Simulation summary

| Formula | Symmetry | Theory | Result |
|---|---|---|---|
| Al₇Ga₁₂Mg | R-3 | r2SCAN | plasma energy ħω_p 6.17 eV; Fermi velocity vF (rms) 8.62 ×10⁵ m/s; bulk resistivity × electron mean free path 11.7 ×10⁻¹⁶ Ω m²; lowest Drude plasma frequency 6.06 eV; plasma frequency along the direction where it is highest 6.23 eV; product of bulk resistivity and mean free path (ρ0λ) along the optimal axis 11.5 ×10⁻¹⁶ Ω m² |
| Sc3FeSi3 | Pnma | r2SCAN | Sc 3d projected DOS at the Fermi level (states/eV per Sc atom) 0.49; Fe 3d projected DOS at the Fermi level (states/eV per Fe atom) 0.69; Si 3p projected DOS at the Fermi level (states/eV per Si atom) 0.11 |
| Fe₂BaH₆ | P6/mmm | r2SCAN | nearest-neighbour Fe–H distance 1.70 Å; nearest-neighbour Ba–H distance 2.73 Å |
| BaGeP | P2₁/m | r2SCAN+rVV10 | plasma energy ħω_p 2.87 eV; Fermi velocity vF (rms) 4.78 ×10⁵ m/s; bulk resistivity × electron mean free path 32.3 ×10⁻¹⁶ Ω m²; lowest Drude plasma frequency 1.84 eV; plasma frequency along the direction where it is highest 4.05 eV; product of bulk resistivity and mean free path (ρ0λ) along the optimal axis 18.2 ×10⁻¹⁶ Ω m² |
| HfSc₂Ge₂ | P4/mbm | r2SCAN | optical reflectivity R at 450 nm 41 %; optical reflectivity R at 550 nm 45 %; optical reflectivity R at 633 nm 44 %; optical reflectivity R at 650 nm 42 % |
| Pt₇Ge₂Sb | I4/mmm | r2SCAN | Pt 5d projected DOS at the Fermi level (states/eV per Pt atom) 0.24; Ge 4s projected DOS at the Fermi level (states/eV per Ge atom) 0.060; Ge 4p projected DOS at the Fermi level (states/eV per Ge atom) 0.17; Sb 5s projected DOS at the Fermi level (states/eV per Sb atom) 0.085; Sb 5p projected DOS at the Fermi level (states/eV per Sb atom) 0.22 |
| Fe₃VSb₂P₆O₂₄ | P1 | r2SCAN+U | nearest-neighbour P–O distance 1.50 Å; nearest-neighbour Fe–O distance 1.88 Å; nearest-neighbour V–O distance 1.98 Å; nearest-neighbour Sb–O distance 2.06 Å |
| SrSO4 | P21/c | r2SCAN | number of electrons in occupied 3p states per S atom 1.2; occupied S 3p band center relative to the valence band maximum -5.95 eV; number of electrons in occupied 2p states per O atom 4.9; occupied O 2p band center relative to the valence band maximum -2.64 eV |
| UCe₂K₃Se₆ | C2/m | r2SCAN+rVV10 | magnetization M 0.4 μB/atom |
| Ta5Nb6Pt | Immm | r2SCAN | volume-normalised absorption cross-section of a small spherical particle in water over 400–700 nm 14 μm²/μm³; volume-normalised absorption cross-section of a small spherical particle in water over 700–1350 nm 3.5 μm²/μm³ |
| HgSrBaAs₂ | Cmc2₁ | r2SCAN+rVV10 | nearest-neighbour Hg–As distance 2.72 Å; nearest-neighbour Sr–As distance 3.06 Å; nearest-neighbour Ba–As distance 3.24 Å |
| C₁₂H₁₃NO₃S | P2₁ | r2SCAN+SOC | r2SCAN-calculated gap including spin-orbit effects 3.91 eV |
| HfCaLi₂F₈ | I-4 | r2SCAN | modulus of rigidity (G) 32.7 GPa; Young modulus 86.6 GPa; Poisson ratio 0.33; density 4.70 g/cm^3; bulk modulus under hydrostatic loading 82.6 GPa; AU 0.81 |
| Mo₂Ba₃O₈ | C2 | r2SCAN+U | principal EFG component Vzz at the Mo site 6.46 ×10²¹ V/m²; ηQ(Mo) 0.44; abs(CQ) for Mo 3.44 MHz; maximum molybdenum nuclear quadrupole resonance (NQR) frequency 0.996 MHz |
| Bi₂AuAgRb₄ | C2/m | r2SCAN+rVV10 | nearest-neighbour Au–Bi distance 2.75 Å; nearest-neighbour Ag–Bi distance 2.76 Å; nearest-neighbour Rb–Au distance 3.71 Å |
| CsKAu2Se2 | Amm2 | r2SCAN+SOC | valence-band spin splitting 0.00 meV; linear-in-k valence-band spin-splitting parameter 0.07 eV Å; conduction-band spin splitting 7 meV |